DFT results

compound, case, functional, remark, Maxwellian-averaged ionization rate coefficient at an electron temperature of 2 eV [m³/s], Maxwellian-averaged ionization rate coefficient at an electron temperature of 3 eV [m³/s], Maxwellian-averaged ionization rate coefficient at an electron temperature of 5 eV [m³/s], Maxwellian-averaged ionization rate coefficient at an electron temperature of 10 eV [m³/s]
gaseous SbH2(tBu), name: (tert-butyl)dihydridoantimony, binary-encounter-Bethe (BEB) theory on Hartree-Fock orbitals with an ωB97M-V threshold, not checked against measurements, 5.9e-16, 4.1e-15, 2.4e-14, 1.2e-13